Relaxed structures from a DFT study of an O vacancy near the interface of amorphous ZrO2 on amorphous Al2O3

They can include metastable forms and reference structures, such as a clean host or a free molecule. Learned potentials proposed many of the starting structures, and made any amorphous part.

A periodic cell (Al104O315Zr80, charge +1, net moment 1 μB), relaxed in HSE06:
499
Lattice="11 11 0 -11 11 0 0 0 23.5601" pbc="T T T"
O 0.682 4.502 0.133
Al 3.257 7.134 0.066
Al 3.262 18.132 0.093
Zr 0.003 6.546 0.159
O 0.69 15.506 0.163
Zr 0.007 17.549 0.176
Zr 1.09 9.458 0.383
Zr -6.401 13.245 0.424
Zr 4.615 13.261 0.431
Zr 1.079 20.456 0.403
O -1.41 3.068 0.51
O 3.707 5.416 0.546
O 7.078 7.233 0.54
O -3.901 7.259 0.511
O -1.409 14.083 0.535
O -8.723 11.14 0.589
O 2.274 11.146 0.577
O 3.719 16.411 0.56
Zr -2.904 12.805 0.815
Zr 8.103 12.775 0.813
Zr -6.567 9.976 1.036
Zr 4.465 9.988 1.015
O -0.926 8.264 1.082
Zr -2.965 8.897 1.083
Zr 8.022 8.897 1.061
O -0.93 19.265 1.07
O 1.647 7.548 1.235
O 1.639 18.548 1.27
O -6.653 7.765 1.435
O 4.355 7.77 1.404
O 8.548 10.924 1.428
O -2.476 10.951 1.437
O -3.591 4.995 1.603
O -3.596 15.974 1.619
O 0.833 1.937 1.662
O -4.734 9.791 1.744
O 6.286 9.795 1.74
O 0.843 12.944 1.689
Zr -5.681 5.777 1.908
Zr 5.305 5.799 1.886
O -6.682 12.091 2.002
O 4.322 12.083 1.985
O -6.024 14.693 1.993
O 4.984 14.667 2.015
Zr -0.042 3.792 2.143
O -0.782 5.847 2.108
O -0.784 16.845 2.127
Zr -0.013 14.814 2.178
O 0.779 9.759 2.393
O 0.736 20.79 2.396
O 6.93 12.61 2.587
O -4.059 12.672 2.6
O -7.699 9.864 2.699
O 3.331 9.882 2.663
Zr -8.939 11.596 2.76
Zr 2.062 11.573 2.763
O 1.572 4.299 3.054
Zr -0.337 7.989 3.075
O 8.461 8.918 3.119
O -2.555 8.959 3.145
O 1.573 15.313 3.126
Zr -0.387 19.03 3.077
Zr 2.965 7.951 3.205
Zr 2.952 18.925 3.255
Zr -2.743 5.35 3.402
O 3.905 6.166 3.362
O -4.372 6.689 3.39
O 6.619 6.66 3.435
Zr -3.672 10.795 3.358
Zr 7.385 10.768 3.41
Zr -2.762 16.31 3.416
O 3.9 17.131 3.379
O -1.548 3.589 3.551
Zr 5.152 13.372 3.595
Zr -5.875 13.461 3.597
O -1.54 14.566 3.585
O 1.298 6.983 3.846
O 1.233 18.082 3.922
O -7.726 12.605 4.128
O 3.271 12.567 4.121
O 9.002 11.711 4.211
O 6.941 14.945 4.23
O -4.05 14.939 4.328
O -1.616 6.943 4.383
O -2.075 11.612 4.358
O -10.073 11.766 4.424
O -1.649 17.915 4.41
O 6.065 9.58 4.477
O 0.959 11.674 4.465
Zr 2.542 5.07 4.56
O -4.868 9.66 4.566
Zr 2.667 15.974 4.627
O 4.408 14.902 4.708
O -6.663 15.005 4.666
Zr -3.568 7.974 4.904
Zr 7.447 7.951 4.89
O -0.017 8.909 4.943
Zr -2.646 13.479 5.038
Zr 8.319 13.498 5.009
O -0.143 19.941 4.967
O -7.524 8.404 5.132
O 3.436 8.475 5.075
O -4.612 12.534 5.142
O 6.433 12.482 5.154
Zr 10.367 10.82 5.507
O 1.759 3.453 5.619
Zr -0.597 10.752 5.555
O -3.501 6.02 5.747
O 8.469 9.626 5.677
O 1.834 14.382 5.678
O -2.357 9.364 5.833
O -3.532 16.985 5.81
Zr -8.747 12.441 5.939
Zr 2.295 12.379 5.96
Zr 5.836 15.75 5.992
Zr -5.342 15.897 6.027
Zr -0.191 7.17 6.141
Zr -0.105 18.137 6.084
O 1.532 5.984 6.211
Zr 4.746 9.446 6.153
O -0.865 12.905 6.246
O 1.603 16.912 6.165
O -1.012 1.943 6.27
O -0.837 5.171 6.291
Zr -6.303 9.43 6.293
O 4.112 11.418 6.329
O -6.951 11.429 6.363
O -0.785 16.172 6.38
O 4.094 6.028 6.496
O 4.168 16.906 6.452
O -3.289 3.477 6.695
O 6.475 8.327 6.662
O -4.546 8.374 6.719
O -9.79 10.87 6.694
O 1.262 10.833 6.791
O -2.985 14.314 6.846
O -6.179 14.267 7.11
Zr 0.708 4.133 7.201
Zr -5.262 12.42 7.187
O 4.906 14.283 7.218
Zr 0.796 15.134 7.247
Zr 5.728 12.423 7.446
O 1.11 19.085 7.437
O 1.034 8.13 7.526
O -3.25 11.789 7.464
Zr -2.543 16.251 7.529
Zr -2.509 5.223 7.56
Zr -3.238 9.723 7.613
Zr 7.793 9.708 7.579
O -1.11 10.527 7.621
O 9.896 10.485 7.577
O 7.752 11.813 7.637
O -1.568 7.222 7.749
Zr 2.906 17.911 7.667
O -1.611 18.347 7.655
Zr 2.766 6.934 7.788
O 1.578 2.324 7.858
O 5.805 10.363 7.94
O 1.643 13.303 7.933
O -4.555 5.318 7.981
O -7.222 8.693 7.994
O 3.741 8.741 7.981
O -5.263 10.481 8.016
O -4.605 16.113 7.99
Zr -1.546 12.725 8.122
Zr -1.476 1.604 8.242
O -1.006 3.716 8.425
Zr 0.74 20.877 8.392
Zr 0.683 9.941 8.489
O -0.834 14.7 8.526
O 1.554 5.371 8.574
O 1.604 16.461 8.565
O 4.026 12.016 8.938
O -5.095 13.182 9.091
Zr -5.992 15.037 9.059
Zr 5.168 15.239 9.051
O 6.19 13.421 9.235
O -8.721 10.624 9.413
O -0.025 0.739 9.531
O 4.108 5.951 9.46
O -2.642 9.227 9.481
O 8.385 9.292 9.491
Zr 4.309 10.049 9.536
O -0.162 11.838 9.541
O -2.356 16.615 9.531
O 4.145 17.089 9.479
O -2.406 5.555 9.603
O 3.289 14.652 9.746
Zr -6.657 10.369 9.81
O 2.159 10.488 9.814
Zr -8.916 12.749 9.796
Zr 2.32 12.817 9.789
O 3.193 3.574 9.918
Zr -1.506 7.4 9.929
Zr -1.52 18.488 9.895
O -2.457 13.412 9.955
O -2.071 2.159 10.131
O 0.048 8.749 10.095
O 0.1 19.734 10.054
O 2.287 7.359 10.179
O 5.785 8.509 10.151
O -5.266 8.676 10.302
O 2.295 18.38 10.381
Zr 2.12 5.282 10.524
Zr 2.241 16.316 10.487
O 0.795 3.67 10.637
Zr -1.405 4.023 10.63
Zr -1.296 15.146 10.594
O 5.804 10.946 10.729
O -4.953 11.124 10.717
O 0.92 14.764 10.702
Zr -4.196 12.971 10.883
O -5.112 14.906 10.941
Zr 4.515 7.226 11.015
O -0.316 6.044 11.088
Zr -6.578 7.361 11.085
O -7.389 12.03 11.064
Zr 5.645 12.899 11.123
O 5.633 15.049 11.083
O -0.391 17.082 11.12
Zr -3.695 9.595 11.203
Zr 7.273 9.615 11.19
O 3.643 9.064 11.39
O -7.455 9.205 11.424
Zr -0.674 11.726 11.493
Zr 10.161 11.837 11.478
O 3.729 12.67 11.492
O -2.511 7.844 11.602
Zr 1.584 8.881 11.552
O -2.557 18.855 11.576
Zr 1.49 19.87 11.677
O 1.253 1.395 11.761
O 1.323 12.424 11.763
O 8.215 11.324 11.943
O -2.724 11.48 11.852
O -2.744 4.473 12.149
O -0.838 13.662 12.074
O -2.682 15.451 12.13
O 3.28 5.948 12.178
O 6.187 6.517 12.151
O -4.821 6.617 12.19
Al -4.41 15.797 12.247
O 3.292 16.918 12.229
O -0.829 2.718 12.27
Al -4.464 4.882 12.276
O -0.065 21.092 12.321
Al 0.896 3.117 12.368
O 0.001 10.062 12.372
Al 0.856 14.154 12.386
Al -8.164 12.109 12.707
Al -0.188 6.242 12.867
Al 2.767 12.229 12.938
O 6.488 13.103 12.946
O -4.388 13.174 12.917
Al -0.244 17.249 12.898
O 1.168 7.429 12.985
Al -3.408 7.352 13.128
Al -3.454 18.338 13.102
O 1.123 18.416 13.063
O 0.756 4.751 13.175
O -3.927 9.136 13.177
O 6.954 9.086 13.15
O 0.57 15.721 13.273
O 2.307 2.835 13.446
O -8.882 10.444 13.4
O 2.142 10.492 13.439
Al 8.119 12.342 13.528
Al -2.795 12.386 13.563
O 2.178 13.883 13.573
O -1.843 6.299 13.682
O -6.693 11.618 13.691
O -1.905 17.332 13.691
Al 2.808 6.586 13.806
O 4.266 11.655 13.846
Al 2.838 17.557 13.849
O -1.107 11.764 13.857
O 9.827 11.754 13.85
O -4.366 4.655 14.036
O -4.338 15.643 14.019
Al -2.583 4.558 14.131
O -7.394 8.19 14.097
O 3.568 8.198 14.146
Al -10.66 10.703 14.076
Al 0.378 10.671 14.135
Al -2.559 15.582 14.147
Al -5.346 12.557 14.277
Al -7.377 10.033 14.394
Al 5.647 12.534 14.422
O -2.239 13.865 14.449
O -2.351 2.829 14.462
Al 3.608 10.022 14.456
O 4.419 5.878 14.637
O -3.937 11.495 14.681
O 7.044 11.454 14.717
O 4.422 16.887 14.683
Al 1.571 4.053 14.8
Al -4.106 9.73 14.84
Al 6.869 9.682 14.827
O -4.182 7.33 14.892
O 6.793 7.325 14.895
Al 1.524 15.054 14.884
O 0.849 1.214 15.086
Al -0.777 2.127 15.095
O 1.98 5.809 15.226
Al 4.93 7.549 15.186
Al -6.043 7.566 15.183
O 0.87 12.178 15.165
Al -0.729 13.118 15.168
Al -5.569 15.618 15.273
Al 5.438 15.631 15.317
O 1.977 16.796 15.254
O -5.781 9.506 15.398
O 5.204 9.493 15.433
O -0.178 9.631 15.435
O -0.173 20.653 15.404
O -0.145 3.836 15.454
O -5.75 13.814 15.488
O 5.25 13.837 15.56
O -0.13 14.802 15.594
O 8.238 9.176 15.823
O -2.768 9.189 15.852
O -7.883 10.826 15.908
O -2.567 5.205 15.966
O 3.081 10.785 15.978
O -2.556 16.207 15.973
O 2.424 3.183 16.135
Al -2.792 7.318 16.103
Al -2.788 18.312 16.082
Al -8.789 12.341 16.188
O 2.429 14.172 16.193
Al 2.224 12.325 16.269
O -1.023 7.079 16.392
O -1.013 18.08 16.384
Al 9.323 10.421 16.542
O -1.399 12.201 16.515
O 9.619 12.222 16.497
Al -0.76 5.175 16.594
Al -1.681 10.407 16.59
Al -0.759 16.185 16.645
Al 0.052 8.444 16.718
Al 0.056 19.461 16.687
O -6.645 7.39 16.837
O 4.343 7.36 16.843
Al 2.247 6.232 16.976
O -5.152 15.869 17.035
Al 2.241 17.235 17.003
O 5.859 15.889 17.071
Al -6.646 10.328 17.17
Al 4.351 10.314 17.203
O 1.627 7.904 17.347
Al -5.503 13.428 17.277
Al 5.5 13.431 17.335
O 1.629 18.914 17.332
O -5.71 11.76 17.442
O 5.282 11.759 17.433
Al -3.351 4.658 17.511
O 0.708 5.488 17.522
O -3.757 13.851 17.506
O 7.244 13.852 17.542
Al -3.365 15.656 17.504
O 0.707 16.509 17.569
O -3.643 7.161 17.681
O -3.642 18.15 17.669
O -0.65 9.688 17.849
O -2.986 10.963 17.841
O 8.02 10.97 17.815
Al -2.525 12.645 17.765
Al 8.496 12.652 17.753
O -0.655 20.696 17.817
Al 2.527 3.374 17.944
O -8.543 12.537 17.905
Al -5.38 7.641 18.007
Al 5.619 7.628 17.998
O 2.473 12.539 17.973
Al 2.532 14.381 17.989
O -1.429 4.366 18.102
O 3.179 5.168 18.05
O -1.431 15.376 18.134
O 3.188 16.181 18.075
O -5.46 9.367 18.19
O 5.547 9.355 18.201
O -8.035 10.07 18.366
O 2.97 10.066 18.409
Al 4.887 4.975 18.612
O -6.606 14.165 18.557
O 4.394 14.172 18.596
Al 4.897 15.989 18.64
Al 2.127 8.647 18.884
Al -4.119 10.229 18.926
Al 6.902 10.225 18.909
Al 2.128 19.655 18.874
O 1.151 3.535 19.121
Al 0.136 5.035 19.206
O 1.152 14.543 19.157
Al 0.126 16.041 19.245
O -3.416 16.104 19.245
O -1.898 2.052 19.329
O -3.397 5.109 19.253
O 5.299 6.575 19.347
O -1.916 13.057 19.332
O -5.692 6.594 19.362
Al -8.343 11.503 19.42
Al -0.324 21.371 19.424
Al -3.013 6.947 19.472
Al -0.319 10.371 19.455
Al 2.662 11.497 19.472
Al -3.008 17.939 19.46
O -1.283 6.849 19.67
O -3.37 8.829 19.722
O 7.651 8.826 19.705
O -10.164 11.629 19.732
O -1.279 17.832 19.682
Al -2.205 3.83 19.777
O 0.837 11.631 19.772
Al -2.217 14.834 19.787
O 0.665 19.974 19.837
O 0.675 8.977 19.858
O 1.112 6.232 20.15
O 3.038 7.91 20.168
O 1.107 17.229 20.189
O 3.027 18.915 20.168
O -4.335 11.416 20.295
O 6.678 11.413 20.28
Al 0.972 2.303 20.381
O -8.274 12.995 20.444
Al 0.98 13.308 20.414
O -5.691 15.428 20.445
O 2.73 12.997 20.492
O 5.318 15.442 20.455
Al -0.006 7.536 20.606
O -1.578 10.786 20.589
O 9.43 10.781 20.577
Al -7.054 14.212 20.572
Al 3.953 14.219 20.592
Al -0.006 18.544 20.613
O -0.758 4.225 20.732
O -7.287 10.623 20.746
Al -2.777 12.278 20.728
Al 8.236 12.274 20.722
O 3.73 10.628 20.766
O -0.773 15.22 20.758
Al 2.673 6.301 21.001
Al 2.672 17.308 21.022
O -3.202 14.04 21.065
O 7.819 14.039 21.067
Al -5.314 6.082 21.189
Al 5.686 6.072 21.172
O -3.76 6.947 21.195
O -3.766 17.946 21.175
O 2.952 4.518 21.343
Al -3.791 8.684 21.431
Al 7.217 8.681 21.408
Al -7.072 8.875 21.391
Al 3.941 8.873 21.386
Al -5.773 11.279 21.449
Al 5.25 11.285 21.448
O 2.96 15.526 21.362
O -5.977 13.224 21.602
O 5.046 13.23 21.601
O -5.377 9.362 21.712
O 5.637 9.361 21.714
Al -4.664 14.459 21.846
O 4.294 6.946 21.936
O -6.712 6.953 21.945
Al 6.358 14.463 21.852
O 0.417 2.394 22.091
O 0.419 13.403 22.12
O 0.02 8.044 22.313
Al -1.523 10.628 22.339
Al 9.488 10.613 22.325
O 0.033 19.049 22.32
Al -0.692 3.839 22.545
O -2.578 12.016 22.502
O 8.42 11.993 22.496
O -4.657 5.067 22.606
O 1.914 6.34 22.647
O -2.645 9.298 22.623
O 8.366 9.277 22.605
Al -0.691 14.844 22.571
O -4.653 16.066 22.598
O 1.919 17.342 22.674
O -1.623 5.483 22.953
O 3.082 8.93 23.038
O -1.623 16.489 22.972
Al 2.452 4.544 23.111
O -7.921 8.925 23.057
O 0.003 10.937 23.108
Al 2.46 15.548 23.128
O 0.016 21.936 23.09
O -5.968 11.352 23.229
O 5.065 11.367 23.225
O 2.729 2.772 23.44
Al 1.23 1.527 23.494
Al -3.29 5.703 23.527
Al 1.239 12.542 23.516
O -4.463 13.696 23.509
O 6.559 13.698 23.514
O 2.737 13.779 23.456
Al -3.293 16.688 23.54

A periodic cell (Al104O315Zr80), relaxed in HSE06:
499
Lattice="11 11 0 -11 11 0 0 0 23.5601" pbc="T T T"
Al 3.277 7.133 0.086
Al 3.275 18.136 0.091
O 0.701 4.508 0.157
Zr 0.015 6.553 0.174
O 0.701 15.508 0.156
Zr 0.016 17.555 0.171
Zr 1.097 9.464 0.397
Zr -6.377 13.241 0.424
Zr 4.618 13.236 0.432
Zr 1.102 20.47 0.397
O -1.397 3.08 0.527
O -3.893 7.26 0.497
O 7.114 7.255 0.487
O -1.395 14.079 0.526
O 3.729 5.411 0.555
O 2.288 11.148 0.586
O -8.711 11.151 0.582
O 3.727 16.414 0.56
Zr -2.881 12.782 0.8
Zr 8.114 12.793 0.808
Zr -6.527 9.981 1.046
Zr 4.469 9.975 1.045
O -0.911 8.275 1.067
Zr -2.963 8.912 1.068
Zr 8.042 8.898 1.058
O -0.909 19.277 1.065
O 1.653 7.556 1.266
O 1.648 18.561 1.266
O -6.631 7.761 1.432
O 4.367 7.757 1.43
O -2.429 10.936 1.408
O 8.559 10.942 1.417
O -3.586 4.993 1.597
O -3.585 15.993 1.603
O 0.86 1.953 1.68
O 6.301 9.792 1.738
O 0.857 12.948 1.684
O -4.7 9.806 1.752
Zr -5.667 5.771 1.901
Zr 5.332 5.765 1.9
O -6.671 12.069 1.99
O 4.337 12.058 1.996
O -6.01 14.656 2.001
O 4.988 14.657 2.007
O -0.779 5.849 2.115
O -0.779 16.85 2.114
Zr 0 3.812 2.176
Zr -0.001 14.814 2.17
O 0.747 9.81 2.388
O 0.749 20.819 2.385
O -4.053 12.616 2.552
O 6.95 12.625 2.582
O -7.689 9.858 2.688
O 3.311 9.852 2.693
Zr -8.922 11.588 2.771
Zr 2.078 11.585 2.766
O 1.593 4.315 3.119
Zr -0.357 8.052 3.072
O -2.513 8.946 3.12
O 8.492 8.95 3.113
O 1.588 15.319 3.119
Zr -0.341 19.05 3.068
Zr 2.978 7.912 3.243
Zr 2.994 18.924 3.256
Zr -2.722 5.345 3.396
O 3.929 6.12 3.378
O -4.345 6.699 3.381
O 6.655 6.7 3.377
Zr -3.591 10.796 3.424
Zr 7.414 10.786 3.388
Zr -2.72 16.346 3.405
O 3.935 17.128 3.383
O -1.523 3.595 3.567
Zr -5.812 13.373 3.588
Zr 5.173 13.384 3.602
O -1.519 14.599 3.567
O 1.258 7.077 3.905
O 1.276 18.081 3.9
O -7.669 12.533 4.147
O 3.29 12.59 4.116
O -1.939 11.702 4.2
O 9.022 11.703 4.235
O -4.051 14.92 4.211
O 6.954 14.942 4.223
O -1.607 6.952 4.391
O -1.594 17.963 4.385
O -4.913 9.592 4.478
O 6.107 9.612 4.476
O 0.99 11.721 4.473
O -10.028 11.756 4.451
Zr 2.68 4.974 4.626
Zr 2.672 15.986 4.622
O -6.578 14.898 4.697
O 4.418 14.913 4.703
Zr -3.531 7.964 4.878
Zr 7.485 7.962 4.872
O -0.083 8.951 4.968
Zr -2.637 13.487 5.005
Zr 8.345 13.501 5.022
O -0.069 19.963 4.955
O -7.505 8.424 5.131
O 3.495 8.392 5.12
O -4.495 12.42 5.085
O 6.453 12.502 5.163
Zr -0.592 10.818 5.528
Zr 10.41 10.829 5.526
O 1.835 3.394 5.668
O -3.479 6.003 5.723
O -2.482 9.625 5.68
O 8.544 9.59 5.702
O 1.844 14.406 5.684
O -3.452 16.985 5.688
Zr -8.662 12.404 5.977
Zr 2.332 12.401 5.968
Zr -5.138 15.748 5.975
Zr 5.846 15.752 5.994
Zr -0.083 7.147 6.077
Zr 4.795 9.455 6.146
Zr -0.076 18.178 6.09
O 1.62 5.922 6.163
Zr -6.203 9.477 6.17
O 1.626 16.949 6.163
O -0.976 1.943 6.277
O -0.77 5.172 6.307
O 4.145 11.417 6.297
O -0.971 12.923 6.26
O -0.757 16.195 6.301
O -6.871 11.439 6.43
O 4.177 5.889 6.466
O 4.178 16.907 6.457
O 6.517 8.331 6.648
O -3.243 3.49 6.696
O -4.483 8.353 6.663
O -9.732 10.866 6.729
O -3.247 14.48 6.673
O 1.296 10.866 6.784
Zr 0.766 4.126 7.229
O -6.074 14.271 7.185
O 4.898 14.271 7.2
Zr 0.774 15.155 7.236
O 1.133 8.086 7.444
Zr 5.746 12.421 7.439
Zr -2.481 5.262 7.523
Zr -5.18 12.45 7.476
Zr -2.462 16.254 7.521
O 1.139 19.126 7.455
Zr -3.159 9.719 7.586
Zr 7.825 9.715 7.581
O -1.05 10.453 7.59
O 9.944 10.489 7.599
O 7.785 11.818 7.633
Zr 2.901 6.898 7.671
O -1.57 7.297 7.654
O -3.166 11.818 7.663
Zr 2.913 17.917 7.665
O -1.559 18.31 7.663
O 1.616 2.312 7.919
O 5.831 10.365 7.92
O 1.561 13.325 7.926
O -4.524 16.31 7.949
O -4.552 5.291 7.975
O -7.175 8.722 7.952
O 3.789 8.735 7.953
O -5.143 10.389 7.957
Zr -1.378 12.613 8.248
Zr -1.44 1.618 8.253
O -0.948 3.727 8.437
O -0.96 14.742 8.407
Zr 0.783 20.927 8.446
O 1.587 5.443 8.544
Zr 0.767 9.862 8.456
O 1.579 16.482 8.547
O 4.001 12 8.888
Zr 5.128 15.235 9.037
Zr -5.862 15.264 9.004
O 6.173 13.422 9.222
O -4.771 13.463 9.206
O 4.126 6.076 9.432
O 0.01 0.748 9.545
O -2.381 5.585 9.549
O -2.611 9.243 9.481
O 8.399 9.268 9.483
Zr 4.335 10.043 9.534
Zr -6.619 10.085 9.529
O -8.648 10.676 9.544
O 0.039 11.719 9.524
O -2.343 16.604 9.549
O 4.11 17.078 9.451
O 3.287 3.637 9.745
O 2.222 10.411 9.805
Zr -8.805 12.814 9.834
Zr 2.286 12.773 9.773
O 3.24 14.641 9.753
Zr -1.515 7.437 9.919
Zr -1.482 18.462 9.914
O 0.085 8.696 10.042
O -2.054 2.178 10.117
O -1.992 13.185 10.107
O 0.122 19.765 10.053
O -5.209 8.531 10.22
O 5.789 8.511 10.172
O 2.32 7.389 10.314
O 2.297 18.403 10.353
Zr 2.204 5.312 10.477
Zr 2.181 16.333 10.484
Zr -1.392 4.064 10.618
Zr -1.369 15.066 10.614
O 0.901 3.705 10.663
O 5.852 10.961 10.674
O 0.848 14.759 10.651
O -5.15 10.962 10.777
Zr -5.48 12.908 11.016
O -5.384 15.077 11.035
O -0.362 6.044 11.098
Zr -6.555 7.344 11.087
Zr 4.493 7.288 11.1
Zr 5.639 12.896 11.112
O 5.61 15.044 11.068
O -0.341 17.101 11.111
Zr -3.681 9.627 11.2
Zr 7.297 9.613 11.184
O -7.406 9.197 11.41
Zr -0.819 0.86 11.476
O 3.686 9.123 11.452
Zr -0.777 11.865 11.461
O -7.379 12.618 11.46
O 3.73 12.61 11.456
O -2.523 7.849 11.599
Zr 1.579 8.942 11.57
O -2.523 18.859 11.585
O 1.321 12.458 11.735
Zr 1.53 19.896 11.668
O 1.245 1.417 11.805
O -2.722 11.328 11.906
O 8.225 11.336 11.934
O -2.76 4.478 12.117
O -2.73 15.473 12.122
O -0.829 2.759 12.239
O 3.274 5.905 12.205
O -4.837 6.589 12.199
O 6.193 6.569 12.195
O 3.27 16.917 12.211
Al -4.478 4.862 12.268
O -0.018 10.117 12.285
O -0.797 13.744 12.252
Al -4.453 15.831 12.256
O -0.062 21.1 12.316
Al 0.877 3.181 12.392
Al 0.904 14.187 12.366
Al -0.213 6.274 12.866
Al -8.294 12.21 12.942
Al 2.752 12.226 12.913
O -4.556 13.084 12.861
O 6.472 13.101 12.94
Al -0.221 17.265 12.883
O 1.148 7.452 13.009
Al -3.438 7.351 13.113
Al -3.427 18.349 13.109
O 1.132 18.453 13.062
O 0.684 4.783 13.236
O -4.002 9.105 13.164
O 6.988 9.101 13.154
O 0.694 15.784 13.229
O -8.907 10.45 13.434
O 2.122 10.48 13.403
Al -2.899 12.346 13.466
Al 8.109 12.345 13.517
O 2.198 2.887 13.571
O 2.219 13.892 13.555
O -1.881 6.31 13.684
O -1.885 17.314 13.688
Al 2.765 6.58 13.81
O -6.781 11.648 13.83
O 4.246 11.65 13.84
O -1.173 11.757 13.831
O 9.828 11.773 13.841
Al 2.805 17.555 13.832
O -4.372 4.643 14.029
O -4.371 15.631 14.02
Al -2.589 4.568 14.124
O -7.424 8.185 14.114
O 3.558 8.187 14.136
Al 0.322 10.68 14.057
Al -2.589 15.559 14.125
Al 0.306 21.681 14.077
O -2.351 2.837 14.442
Al -7.416 10.015 14.441
Al 3.581 10.017 14.435
Al -5.382 12.543 14.35
Al 5.627 12.53 14.416
O -2.362 13.824 14.418
O 4.396 5.876 14.663
O -3.977 11.476 14.677
O 7.034 11.459 14.712
O 4.402 16.88 14.673
Al -4.138 9.709 14.825
Al 6.857 9.685 14.829
Al 1.517 4.072 14.862
O -4.21 7.324 14.902
O 6.785 7.331 14.898
Al 1.513 15.062 14.854
O 0.838 1.185 15.11
Al -0.789 2.125 15.102
O 0.838 12.189 15.093
Al -0.798 13.114 15.074
Al 4.915 7.544 15.186
Al -6.068 7.555 15.185
O 1.96 5.815 15.256
Al -5.584 15.623 15.288
Al 5.426 15.632 15.304
O 1.965 16.803 15.259
O -5.809 9.501 15.418
O 5.185 9.496 15.423
O -0.195 9.639 15.39
O -0.212 20.64 15.406
O -0.178 3.825 15.508
O -5.772 13.827 15.525
O 5.23 13.841 15.548
O -0.189 14.823 15.489
O -2.783 9.186 15.832
O 8.214 9.178 15.84
O -2.58 5.209 15.971
O -7.949 10.774 15.966
O 3.043 10.771 15.959
O -2.584 16.202 15.965
Al -2.803 7.316 16.09
Al -2.808 18.31 16.09
O 2.38 3.171 16.185
Al -8.821 12.318 16.241
Al 2.172 12.315 16.234
O 2.371 14.168 16.182
O -1.031 7.085 16.388
O -1.035 18.077 16.389
Al -1.686 10.42 16.54
O -1.404 12.218 16.481
O 9.594 12.216 16.493
Al -0.78 5.183 16.617
Al 9.303 10.416 16.553
Al -0.784 16.173 16.613
Al 0.048 8.459 16.683
Al 0.037 19.454 16.693
O -6.659 7.384 16.845
O 4.335 7.375 16.851
Al 2.228 6.234 16.997
Al 2.219 17.227 16.999
O -5.163 15.876 17.052
O 5.842 15.887 17.064
Al -6.662 10.309 17.187
Al 4.337 10.307 17.176
O 1.614 7.91 17.341
Al -5.519 13.425 17.302
Al 5.482 13.431 17.319
O 1.608 18.905 17.343
O -5.739 11.756 17.425
O 5.258 11.76 17.392
Al -3.371 4.659 17.511
O 0.688 5.496 17.549
O -3.774 13.845 17.524
O 7.227 13.851 17.538
Al -3.376 15.648 17.502
O 0.683 16.488 17.545
O -3.647 7.156 17.679
Al -2.519 12.649 17.743
O -3.652 18.153 17.677
O -0.649 9.709 17.81
O -2.987 10.967 17.818
O 8.007 10.971 17.825
Al 8.479 12.652 17.753
O -0.661 20.702 17.822
O -8.553 12.527 17.949
O 2.447 12.526 17.944
Al 2.512 3.37 17.976
Al -5.385 7.633 18.003
Al 5.612 7.635 18.004
Al 2.51 14.367 17.973
O -1.446 4.366 18.115
O 3.166 5.173 18.072
O -1.449 15.356 18.108
O 3.166 16.171 18.068
O -5.457 9.36 18.199
O 5.543 9.363 18.198
O -8.035 10.058 18.404
O 2.97 10.06 18.402
Al 4.877 4.981 18.623
O -6.621 14.165 18.577
O 4.377 14.165 18.583
Al 4.875 15.984 18.629
Al 2.12 8.647 18.88
Al -4.102 10.219 18.913
Al 6.9 10.214 18.92
Al 2.117 19.644 18.883
O 1.136 3.537 19.147
O 1.137 14.536 19.146
Al 0.117 5.041 19.23
Al 0.114 16.038 19.229
O -3.415 16.101 19.244
O -1.905 2.05 19.325
O -3.413 5.108 19.254
O -1.905 13.044 19.316
O -5.709 6.585 19.357
O 5.292 6.582 19.355
Al -0.326 10.371 19.425
Al -0.328 21.37 19.432
Al -3.006 6.94 19.463
Al -8.344 11.493 19.456
Al 2.655 11.493 19.453
Al -3.008 17.931 19.457
O -1.276 6.823 19.674
O -3.346 8.824 19.71
O 7.659 8.821 19.71
O -1.275 17.812 19.664
Al -2.219 3.827 19.779
O 0.655 8.969 19.836
O -10.167 11.622 19.766
O 0.833 11.623 19.762
Al -2.219 14.821 19.771
O 0.652 19.966 19.838
O 1.108 6.223 20.179
O 3.021 7.914 20.178
O 1.109 17.22 20.176
O 3.019 18.913 20.181
O -4.329 11.406 20.281
O 6.67 11.409 20.282
Al 0.971 2.302 20.402
Al 0.971 13.302 20.401
O -5.692 15.431 20.448
O -8.277 12.994 20.471
O 2.723 12.994 20.469
O 5.305 15.433 20.451
Al -0.007 7.535 20.61
O -1.575 10.777 20.573
O 9.421 10.783 20.576
Al -7.055 14.212 20.584
Al 3.943 14.213 20.588
Al -0.011 18.529 20.606
O -0.777 4.216 20.75
Al -2.77 12.268 20.71
Al 8.228 12.273 20.717
O -0.778 15.21 20.744
O -7.282 10.624 20.767
O 3.718 10.624 20.766
Al 2.673 6.303 21.018
O -3.208 14.026 21.041
O 7.79 14.03 21.048
Al 2.671 17.304 21.021
Al -5.311 6.076 21.176
Al 5.689 6.072 21.174
O -3.759 6.945 21.179
O -3.758 17.94 21.172
O 2.956 4.522 21.357
Al -3.777 8.68 21.418
Al 7.223 8.674 21.416
Al -7.063 8.871 21.394
Al 3.937 8.871 21.392
Al -5.757 11.274 21.448
Al 5.241 11.274 21.449
O 2.954 15.521 21.361
O -5.969 13.221 21.601
O 5.03 13.222 21.605
O -5.363 9.356 21.699
O 5.639 9.354 21.695
Al -4.654 14.455 21.842
Al 6.343 14.458 21.848
O -6.703 6.948 21.942
O 4.298 6.947 21.94
O 0.428 2.406 22.113
O 0.429 13.406 22.113
O 0.037 8.044 22.314
Al -1.504 10.622 22.324
Al 9.494 10.627 22.325
O 0.027 19.036 22.308
O -2.56 12.011 22.483
O 8.436 12.014 22.491
Al -0.681 3.847 22.566
O -4.645 5.065 22.595
O -2.629 9.292 22.604
O 8.37 9.295 22.602
Al -0.681 14.845 22.564
O -4.643 16.062 22.592
O 1.929 6.345 22.672
O 1.929 17.347 22.674
O -1.609 5.491 22.961
O -1.608 16.486 22.959
Al 2.469 4.546 23.125
O -7.902 8.927 23.059
O 3.098 8.926 23.058
O 0.028 10.938 23.084
Al 2.469 15.546 23.13
O 0.025 21.937 23.085
O -5.935 11.346 23.227
O 5.06 11.344 23.228
O 2.749 2.778 23.45
Al 1.252 1.543 23.51
Al -3.282 5.706 23.521
Al 1.246 12.538 23.511
O -4.441 13.691 23.499
O 6.553 13.692 23.508
O 2.747 13.776 23.456
Al -3.279 16.693 23.524
